First-principles data

Crystal, Symmetry, Case, Theory, Remark, Result
ZnTe, F-43m, Co on Zn's site, r2SCAN+rVV10, -, "number of unpaired electrons (q = 0) 3; number of unpaired electrons (q = -1) 2; local magnetic moment on the Co atom in charge state 0, within its PAW sphere 2.35 μ_B; local magnetic moment on the Co atom in charge state -1, within its PAW sphere 1.84 μ_B"
one Fe atom on a free-standing octahedral (1T) TiS2 monolayer missing one S atom from the upper face and a nearest S atom from the lower face, -, -, RPBE on r2SCAN+rVV10 geometries, not checked against measurements; the empty opening is metastable, through-sheet diffusion barrier from the deepest site 1.53 eV
amorphous SiO2 with 4.1 OH groups/nm², -, "adsorbed product of the step O-H* + O-MoOCl3* → (O)2MoOCl2* + HCl (earlier: MoOCl4 binds at O-H and loses Cl as HCl), coverage 0.69 per nm²", r2SCAN on r2SCAN+rVV10 geometries, "one small patch, and a learned potential made the glass; the surface is metastable, as it has a lower form; the product may have lower forms", vacuum-level shift upon adsorption (vs. the adsorbate-free surface) -0.02 eV
isolated neutral He–Zr atom pair, -, "lowest electronic state found, spin-unrestricted", scalar-relativistic r2SCAN, -, expectation value of the S² operator with the atoms 0.07 Å apart 12; expectation value of the S² operator with the atoms 0.1 Å apart 12; expectation value of the S² operator with the atoms 0.125 Å apart 6.00; expectation value of the S² operator with the atoms 0.15 Å apart 6.00; expectation value of the S² operator with the atoms 0.2 Å apart 12; expectation value of the S² operator with the atoms 0.25 Å apart 12